| Compound | Space group | Method | Result |
|---|---|---|---|
| AsB7P2Sb4 | R3m | DFT-r2SCAN | crystallographic density Dx 5.300 g/cm³; nearest-neighbor distance averaged over all atoms 2.099 Å; lattice parameter a 3.538 Å; c-axis length 60.66 Å; average B-site bond length (4 nearest neighbors) 2.168 Å |
| Pb5Se4Te | P6_3/mmc | PET-OMat-S (machine-learned potential) | formation energy -0.45 eV per atom |
| Bi3Ga4P | P-43m | PET-MAD-S 1.6 (machine-learned potential) | volume per atom 28.8 Å3/atom |
| NbTa2W5 | Fmmm | DFT-r2SCAN | lattice parameter a 6.414 Å; cell parameter along the b axis 6.418 Å; c-axis length 12.85 Å; crystallographic density Dx 17.25 g/cm³; nearest-neighbor distance averaged over all atoms 2.773 Å |